According to LAK on r2SCAN geometries, an H atom (neighbours Zn at 1.68 Å (which has 3 O), Zn at 1.77 Å (3 O), In at 2.44 Å (4 O); nearest O at 2.59 and 2.69 Å) at an O vacancy with one H 2.0 Å away (charge 0; as H on metal; the missing O was bonded to 1 In, 1 Ga and 1 Zn; the metals nearest to the vacant site are Ga at 1.7 Å, In at 2.3 Å, Zn at 2.6 Å, Zn at 2.9 Å and Ga at 3.4 Å) in amorphous In-Ga-Zn oxide (In:Ga:Zn = 2:1:1) (remark: not checked against measurements; a learned potential made the glass; this form is never the stable one in HSE06) has a ¹H Fermi contact hyperfine coupling of 87.4 MHz, a ¹H A-tensor principal value (smallest by absolute value) of 83.8 MHz, an A_mid(¹H) (hyperfine principal value of intermediate magnitude) of 85.4 MHz and a ¹H hyperfine coupling tensor principal component (largest in magnitude) of 93.2 MHz.